DFT results

Cl substituting for F (2-fold site) in Rb2TiF5 (P4/mmm) (1 in 20) was studied in r2SCAN, where its cell length a equals 6.323 Å, its c-axis lattice parameter equals 4.160 Å, its average nearest-neighbor distance at the 2-coordinate dopant site equals 2.369 Å and its ΔV_atom/V_atom equals 7.040 %.

Within LDA, a Sb substitutional on Zr in S3Tl2Zr (P21/m) (1 in every 4 substituted) (remark: doubtful: it includes the strain energy of another functional's geometry) is found to have a substitution energy E_sub of 4.6 eV.

NiPdSrZn(11-20) surface (R3m) (6.4-Å-thick slab) was studied in HSE06, where its workfunction equals 3.4 eV.

Within PBEsol, a neutral vacancy on the S sublattice (site 2 of 2) in S2Ti (I4/m) (36-atom supercell) (remark: doubtful: the moment doesn't fit the electron count, so bands are partly filled on this k-mesh) is found to have a calculated widest band gap in the vicinity of the Fermi level of 0.375 eV and a calculated energy gap between occupied and unoccupied states of 0.000 eV. In the lab, undoped S2Ti (C6 (CdI2 type), P-3m1) shows an optical gap of 0.7 eV (298 K, near-stoichiometric, slightly Ti-rich).

Ca2Pd3Sb2 (C2/m) was studied in r2SCAN, where its cell length a equals 10.90 Å, its b equals 4.346 Å, its c-axis lattice parameter equals 6.980 Å, its volumetric mass density equals 7.012 g/cm^3, its average nearest-neighbour interatomic distance equals 2.820 Å and its lattice angle β of the conventional cell equals 112.9 degrees.

Within LDA, AgCu2S4Ti (I-42m) is found to have a DOS near EF (about ±0.4 eV) of 0.634 states/eV per atom.

Within PBEsol, an Ir substitutional on Co in Co2FeSi (Fm-3m) (1 in every 16 substituted) is found to have a DOS near EF (about ±0.4 eV) of 1.060 states/eV per atom, a DOS spin polarization near EF of -66.12 %, a net μ_spin per cell of 41.57 μ_B and a max. atomic spin moment ms of 2.728 μ_B.

Mg6AuGa (I4/mmm) was studied in r2SCAN, where its DOS near EF (about ±0.2 eV) equals 0.321 states/eV per atom.

Cu2Nb3 (I4/mmm) was studied in AM05, where its DOS near EF (about ±0.4 eV) equals 0.629 states/eV per atom.

MgZn3W4O16 (C2) was studied in PET-OMAD-S (machine-learned potential), where its transverse elastic wave velocity in the polycrystal equals 2.643 km/s and its elastic-constant Debye temperature TD equals 397.9 K.

Within PBEsol, wolframite-type FeMoO4(001) surface (P2/c) (7.3-Å-thick slab) is found to have a net spin moment of 0.7 μB/atom.

A neutral vacancy on the O sublattice (site 4 of 8) in AlLaO8Ta2 (Cm) (48-atom supercell) was studied in r2SCAN, where its net μ_spin per cell equals 2 μ_B.

Al2CuMnPt2Ti2 (P-4m2) was studied in r²SCAN+SOC, where its DOS near EF (about ±0.4 eV) equals 0.366 states/eV per atom.

Within TM, a neutral Te-on-Ti antisite in ZrTiTe4 (P2/m) (24-atom cell, from the pure elements) (remark: doubtful: it includes the strain energy of another functional's geometry) is found to have a formation energy of 2.8 eV.

Within HISS, Au2Se4SiSr(100) surface (I222) (6.6-Å-thick slab) is found to have a calculated energy gap of 3.6 eV.

Within PET-OMat-S (machine-learned potential), CuMn4Ti5 (P4/mmm) (remark: without LO-TO splitting) is found to have a maximum zone-center phonon frequency (no LO-TO splitting) of 300 1/cm.

Within PBEsol, NTiZr2(11-20) surface (P63/mmc) (7.9-Å-thick slab) is found to have a workfunction of 3.2 eV.

A Zn substitutional on Ni (site 5 of 6) in Ni15SbSn4 (P4/mmm) (doped with 6.67% zinc) was studied in HSE06 (remark: doubtful: the average over energy may be far from the value at the Fermi level itself, and can even change the other way), where its DOS near EF (about ±0.4 eV) equals 0.361 states/eV per atom.

Within r2SCAN, Br2Zn (I-42d) is found to have a cell length a of 5.806 Å, a c-axis lattice parameter of 10.69 Å, a volumetric mass density of 4.152 g/cm^3, an average nearest-neighbour interatomic distance of 2.422 Å and a minimum distance between any two atoms of 2.422 Å. Measurements on Br2Zn (I41/acd) find a density of 4.2 g/cm³ (298 K).

Within PBEsol, a Sb substitutional on Cu (site 1 of 2) in Ba2Br2Cu3O4 (Fmmm) (1 in every 9 substituted) is found to have a cell length a of 7.811 Å, a b of 7.817 Å, a c-axis lattice parameter of 14.56 Å, an average nearest-neighbor distance at the 4-coordinate dopant site of 2.088 Å and a ΔV_atom/V_atom of 0.332 %.

Within LDA, the (110) surface of La4SbSe2S (Imma) (6.1 Å film) is found to have a calculated energy gap of 0.0 eV.

Within LDA, epsilon-FeSi-type NiSi(001) surface (4.5-Å-thick slab) is found to have a workfunction of 4.9 eV. Experiment gives NiSi (Pnma) a work function of 4.84 eV (approximate value).

Within PBEsol, CaGaPdZn(11-20) surface (R3m) (6.5-Å-thick slab) is found to have a workfunction of 3.3 eV.

Within rMS-RPBEl, LaSSeTl(11-20) surface (R3m) (10.7-Å-thick slab) (remark: doubtful: it includes the strain energy of another functional's geometry) is found to have a surface energy per unit area of 0.5 J/m2.

In3Te4 (R-3m) was studied in GAM, where its DOS near EF (about ±0.4 eV) equals 0.246 states/eV per atom.

Al2In2N7Sc3 (R3m) was studied in optB88-vdW, where its calculated widest band gap in the vicinity of the Fermi level equals 0.972 eV and its calculated energy gap between occupied and unoccupied states equals 0.972 eV.

The neutral Ru self-interstitial in PRuSr (P4/nmm) (24-atom supercell) was studied in optB88-vdW, where its DOS near EF (about ±0.4 eV) equals 0.548 states/eV per atom.

Within r2SCAN, a neutral Sb antisite on the Sc site (11-fold site) in IrSb2Sc6 (P31m) (27-atom supercell) is found to have a mean radial displacement of the defect's first coordination shell (positive outward) of 0.026 Å and a maximum host-atom displacement of 0.435 Å.

Within PBEsol+DMFT, the (110) surface of VMn2Co (Fm-3m) (6.0 Å film) is found to have a highest long-lived on-site d-electron moment in the paramagnetic (PM) phase of 3.092 μ_B and a largest instantaneous d-shell magnetic moment of 3.384 μ_B.

Within r2SCAN, Bi2FeHfO6(010) surface (P21/c) (6.0-Å-thick slab) is found to have a surface energy per unit area of 0.7 J/m2.

Within LDA, a (101) thin film of BiF2Sr2 (thickness t ≈ 8 Å (ordered-cell indices), Cl substitution at the outermost F sites) is found to have a workfunction of 3.1 eV.

Within MS1, C4Mg7Pd (Immm) (near pair) is found to have a pair association energy (negative favors association) of -0.448 eV.